Simulation summary

* GaAl2SbAs2 (space group I-4m2, no. 119), (100) face, 4.2 Å film: r2SCAN E_vac − E_CBM 3.79 eV
* In2GaAlN4 (space group Cm, no. 8), (010) face, 5.0 Å film: PET-OMat-S (machine-learned potential) γ_surf 1.50 J/m^2
* FeCo2 (space group P-3m1, no. 164), (0001) face, 6.2 Å film: PBEsol workfunction 4.81 eV
* ordered CdSe0.2Te0.8 (space group R3m, no. 160): SevenNet-0 (machine-learned potential) lowest zone-center optical phonon frequency (negative if imaginary) 19.43 cm⁻¹
* Be24HfMn (space group C2/m): PBE D(E) averaged from about 0.4 eV below to about 0.4 eV above EF 0.207 states/eV per atom, spin polarization near the Fermi level -1.32 %, largest atomic spin magnetic moment 2.393 μ_B
* ZrS2 (zirconium disulfide) (space group Pca21, no. 29), (100) face, 6.4 Å film: r2SCAN γ_surf 1.00 J/m^2
* Bi2O2Se (space group I4/mmm), As substituting for Se, 1 in 5: r2SCAN calculated largest energy gap near the Fermi level 0.279 eV, calculated energy gap between occupied and unoccupied states 0.000 eV
* Pt2AuAg (space group C2/m), (010) surface, 4.2 Å film: PBEsol D(E) averaged from about 0.2 eV below to about 0.2 eV above EF 1.317 states/eV per atom
* wurtzite zinc oxide, Mn replacing Zn, 1 in 18: PBEsol total spin moment ms of the cell 4.927 μ_B, largest atomic spin magnetic moment 4.247 μ_B
* GaAlO3 (space group Cm, no. 8), P replacing O (next to 1 Al and 2 Ga), 5.56% P: PBEsol total spin moment ms of the cell 1 μ_B, largest atomic spin magnetic moment 0.320 μ_B
* Cd3ZnSe4 (space group Cm), (010) surface, 8.4 Å film: PBEsol calculated minimum direct band gap 1.628 eV
* vanadium dioxide(R), (100) face, 6.9 Å film: PBE+U (remark: doubtful) workfunction 5.52 eV [observed: VO2 (P21/c): work function 4.81 eV]
* Cu2CdSn (space group P-6m2): PBE a-axis lattice constant 4.202 Å, unit cell dimension c 5.003 Å, mass per unit volume 7.775 g/cm3, mean nearest-neighbour distance 2.612 Å, minimum interatomic distance 2.495 Å
* AuInSn (space group C2/m), (001) surface, 11.6 Å film: PBE mean nearest-neighbour distance 2.856 Å, film thickness (nucleus to nucleus) 8.853 Å, minimum interatomic distance 2.827 Å
* Ba2HF3 (space group R3m, no. 160), (11-20) face, 6.6 Å film: PBE0@PBE calculated minimum direct band gap 4.690 eV
* Al2NP (space group R3m, no. 160), (11-20) face, 6.9 Å film: r2SCAN (remark: doubtful: it includes the strain energy of another functional's geometry) γ_surf 0.59 J/m^2